| Compound | Space group | Case | Method | Result |
|---|---|---|---|---|
| rhombohedral Al$_{2}$CS | R$\bar{3}$m | - | HSE06 | calculated band-gap energy 3.36 eV |
| cubic MgRh$_{3}$H | Pm$\bar{3}$m | - | r2SCAN | ΔE$_{f}$ -0.24 eV/atom |
| Co3ZnN | Pm-3m | (211) surface | r2SCAN | surface energy 2.03 J m⁻² |
| tetragonal CuCd$_{2}$GaTe$_{4}$ | I$\bar{4}$2m | - | Boltzmann equation in r2SCAN | coherence fraction κ$_{C}$/(κ$_{P}$ + κ$_{C}$) at room temperature from r2SCAN BTE calculations 2.26 %; max/min LTC anisotropy at room temperature (DFT-r2SCAN + BTE) 1.09; lattice thermal conductivity along the least conductive direction at room temperature (BTE, r2SCAN) 4.10 W/m-K; ⟨Γ/ω⟩ (phonon BTE, r2SCAN, 300 K) 1.75 %; orientationally averaged κ$_{lat}$ at room temperature from r2SCAN 4.3 W/m-K |